First-principles data

PBEsol on HSE06 geometries predicts that a defect pair of a substitutional scandium impurity at the zirconium site and a substitutional germanium impurity at the zirconium site in monoclinic zirconia (defect charge 0, electron spin 1/2, point symmetry ~C1) (remark: a lower, rearranged state exists) has a net spin on all the Ge atoms of 0.00 electrons, a net spin on all the O atoms of 1.01 electrons, a net spin on all the Sc atoms of 0.01 electrons and a net spin on all the Zr atoms of -0.01 electrons.